DFT results

Within PBE, ordered Hf0.5Zr0.5N (P4/mmm) (same cell size and shape as HfTiN2) is found to have an elastic tensor component C13 of 159.7 GPa, an elastic tensor component C33 of 882.0 GPa, an elastic tensor component C44 of 129.2 GPa, a Poisson's ratio νH in the Hill approximation of 0.284, a longitudinal sound velocity vl (polycrystalline) of 7.556 km s⁻¹ and an aggregate shear-wave velocity VS of 4.153 km s⁻¹.
Within vdW-DF2, Ga2CS (R3m) is found to have an elastic tensor component C13 of 21.34 GPa, an elastic tensor component C33 of 91.63 GPa and an elastic tensor component C44 of 25.90 GPa.
Within PBEsol, sudburyite (PdSb) (P63/mmc) (initial space group P63/mmc) is found to have an elastic tensor component C13 of 90.94 GPa, an elastic tensor component C33 of 187.7 GPa, an elastic tensor component C44 of 45.00 GPa, a Poisson's ratio νH in the Hill approximation of 0.371, a longitudinal sound velocity vl (polycrystalline) of 4.230 km s⁻¹ and an aggregate shear-wave velocity VS of 1.916 km s⁻¹.
TaVC2 (P4/mmm) (same cell size and shape as TaNbC2) was studied in PBE, where its elastic tensor component C13 equals 94.91 GPa, its elastic tensor component C33 equals 435.6 GPa, its elastic tensor component C44 equals 154.3 GPa, its Poisson's ratio νH in the Hill approximation equals 0.193, its longitudinal sound velocity vl (polycrystalline) equals 6.740 km s⁻¹ and its aggregate shear-wave velocity VS equals 4.157 km s⁻¹.
Within PBE, TiIrAl (P3m1) is found to have an elastic tensor component C13 of 109.3 GPa, an elastic tensor component C33 of 317.6 GPa, an elastic tensor component C44 of 39.25 GPa, a Poisson's ratio νH in the Hill approximation of 0.351, a longitudinal sound velocity vl (polycrystalline) of 4.929 km s⁻¹ and an aggregate shear-wave velocity VS of 2.363 km s⁻¹.
ordered Ti0.5Zr0.5C (P4/mmm) (same cell size and shape as TiTaC2) was studied in revPBE, where its elastic tensor component C13 equals 141.8 GPa, its elastic tensor component C33 equals 661.7 GPa, its elastic tensor component C44 equals 174.3 GPa, its Poisson's ratio νH in the Hill approximation equals 0.235, its longitudinal sound velocity vl (polycrystalline) equals 9.678 km s⁻¹ and its aggregate shear-wave velocity VS equals 5.695 km s⁻¹.
WMo3S6Se2 (P-6m2) was studied in GFN1-xTB (tight binding) (remark: doubtful: it relaxed to a cell whose proportions differ from the given one's by over 8%), where its elastic tensor component C13 equals 11.27 GPa, its elastic tensor component C33 equals 84.30 GPa, its elastic tensor component C44 equals 8.78 GPa and its Poisson's ratio νH in the Hill approximation equals 0.280.
Within PBE+D3, Cu2InAlTe4 (I-4) is found to have an elastic tensor component C13 of 43.70 GPa, an elastic tensor component C33 of 71.33 GPa, an elastic tensor component C44 of 24.31 GPa, a Poisson's ratio νH in the Hill approximation of 0.330, a longitudinal sound velocity vl (polycrystalline) of 3.799 km s⁻¹ and an aggregate shear-wave velocity VS of 1.913 km s⁻¹.
Within PBEsol, Sn2CGe (P-4m2) is found to have an elastic tensor component C13 of 57.28 GPa, an elastic tensor component C33 of 122.0 GPa, an elastic tensor component C44 of 51.53 GPa, a Poisson's ratio νH in the Hill approximation of 0.283, a theoretical Vickers hardness (Hv, empirical model) of 6.003 GPa and a longitudinal sound velocity vl (polycrystalline) of 4.613 km s⁻¹.
ScInGaN3 (P-3m1) was studied in PBE, where its elastic tensor component C13 equals 85.72 GPa, its elastic tensor component C33 equals 381.8 GPa, its elastic tensor component C44 equals 91.23 GPa, its Poisson's ratio νH in the Hill approximation equals 0.278, its longitudinal sound velocity vl (polycrystalline) equals 6.914 km s⁻¹ and its aggregate shear-wave velocity VS equals 3.835 km s⁻¹.
Within PBE+D3, ordered Al0.5Ga0.5As (P4/mmm) is found to have an elastic tensor component C13 of 41.91 GPa, an elastic tensor component C33 of 153.2 GPa, an elastic tensor component C44 of 8.52 GPa and a Poisson's ratio νH in the Hill approximation of 0.372.
TiSiC2 (R3m) was studied in PBEsol, where its elastic tensor component C13 equals 101.9 GPa, its elastic tensor component C33 equals 372.4 GPa, its elastic tensor component C44 equals 23.56 GPa and its Poisson's ratio νH in the Hill approximation equals 0.348.
Within r²SCAN, InGaAlN3 (P63mc) is found to have an elastic tensor component C13 of 97.59 GPa, an elastic tensor component C33 of 363.7 GPa, an elastic tensor component C44 of 73.01 GPa, a Poisson's ratio νH in the Hill approximation of 0.283, a theoretical Vickers hardness (Hv, empirical model) of 13.47 GPa and a longitudinal sound velocity vl (polycrystalline) of 7.212 km s⁻¹.
HgBe3S4 (P3m1) was studied in PBE, where its elastic tensor component C13 equals 40.53 GPa, its elastic tensor component C33 equals 197.6 GPa, its elastic tensor component C44 equals 37.76 GPa, its Poisson's ratio νH in the Hill approximation equals 0.261, its longitudinal sound velocity vl (polycrystalline) equals 5.570 km s⁻¹ and its aggregate shear-wave velocity VS equals 3.169 km s⁻¹.
RuNiSi2 (P4/mmm) was studied in PBE, where its elastic tensor component C13 equals 165.4 GPa, its elastic tensor component C33 equals 328.1 GPa, its elastic tensor component C44 equals 74.86 GPa, its Poisson's ratio νH in the Hill approximation equals 0.353, its longitudinal sound velocity vl (polycrystalline) equals 6.447 km s⁻¹ and its aggregate shear-wave velocity VS equals 3.071 km s⁻¹.
Within r2SCAN+D3(BJ), PBr3 (P63) is found to have an elastic tensor component C13 of 6.00 GPa, an elastic tensor component C33 of 9.47 GPa, an elastic tensor component C44 of 4.45 GPa and a Poisson's ratio νH in the Hill approximation of 0.278.